Calculated properties

With HSE06 hybrid DFT, we obtain for an O atom (bonded to 1 C at 1.13 Å; bonded to the added C; 2.1 Å into the amorphous SiO2 from the interface) at interstitial C (charge 0; 1.0 Å into the amorphous SiO2 from the interface) in a stack of SiO2 film on (1-100)-oriented 4H-SiC (remark: one small model of the interface; includes a wider rearrangement of the stack; atoms move off their sites) a ground-state intrinsic atomic orbital (IAO) charge on the oxygen atom of -0.19 e.

Calculations on an O atom (bonded to 3 Al at 1.78 to 1.84 Å; 2.5 Å from the defect's centre; 5.3 Å into the amorphous Al2O3 from the interface) at an O vacancy (charge 0; 5.2 Å into the amorphous Al2O3 from the interface) in a stack of a-Al2O3/a-SiO2 stack with HSE06 hybrid DFT (remark: one small model of the interface) yield a ground-state intrinsic atomic orbital (IAO) charge on the oxygen atom of -0.90 e.